Computed values

Formula  Space group  Case  Functional  Remark  Result
GaHgTe2  I4/mcm  -  TPSS  -  density of states within about 0.2 eV of the Fermi level 0.501 states/eV per atom
ZnAuNi2  P4/mmm  7.5 GPa  r²SCAN  -  density of states within about 0.2 eV of the Fermi level 0.734 states/eV per atom; mean Fermi velocity 3.220 10⁵ m/s; spin polarisation near the Fermi level -68.63 %; largest spin moment on one atom 0.369 μB
Sn3S4Te2  P-3m1  -  mBEEF  -  density of states within about 0.2 eV of the Fermi level 0.260 states/eV per atom
SmSnO  P4/nmm  -  r²SCAN  -  density of states within about 0.2 eV of the Fermi level 1.202 states/eV per atom; spin polarisation near the Fermi level 72.24 %; largest spin moment on one atom 5.134 μB
Ba2CoF6  I4/mmm  -  PBEsol  -  density of states within about 0.2 eV of the Fermi level 0.585 states/eV per atom; spin polarisation near the Fermi level -100 %; largest spin moment on one atom 2.663 μB
In2Se3  R-3m  on the lattice of In2S3  LDA+SOC  -  density of states within about 0.2 eV of the Fermi level 0.172 states/eV per atom
TiOCl  -  two-dimensional crystal  PBEsol  -  density of states within about 0.2 eV of the Fermi level 0.491 states/eV per atom
NiPtPdTe6  P312  -  LDA  -  density of states within about 0.2 eV of the Fermi level 0.461 states/eV per atom
NbMo6  Fmmm  -  PBEsol  -  density of states within about 0.2 eV of the Fermi level 0.532 states/eV per atom; shear modulus (Hill average) 115.6 GPa; Young's modulus (Hill average) 302.8 GPa; Poisson's ratio (Hill average) 0.309; longitudinal speed of sound in a polycrystal 6.420 km/s; transverse speed of sound in a polycrystal 3.372 km/s
YTeSe2O  P4/nmm  -  r²SCAN  -  density of states within about 0.2 eV of the Fermi level 0.138 states/eV per atom
HfSTe  Aem2  -  v2-sregTM  -  density of states within about 0.2 eV of the Fermi level 0.173 states/eV per atom
Pd3Ir  Pm-3m  -  SOGGA  doubtful  density of states within about 0.2 eV of the Fermi level 1.350 states/eV per atom; mean Fermi velocity 3.290 10⁵ m/s
Ca4N4ClF  C2  -  r²SCAN  -  density of states within about 0.2 eV of the Fermi level 0.305 states/eV per atom
PbCu2Te3  Imm2  2 GPa  mBEEF  -  density of states within about 0.2 eV of the Fermi level 0.474 states/eV per atom
RuCrMo2N4  P3m1  -  r²SCAN  -  density of states within about 0.2 eV of the Fermi level 0.622 states/eV per atom
Ga2MgSr2As4  C2/m  [100]–[010] shear strain: +4.5%  r²SCAN  -  density of states within about 0.2 eV of the Fermi level 0.076 states/eV per atom; energy relative to the unstrained cell 3.496 meV/atom; shear stress 1.045 GPa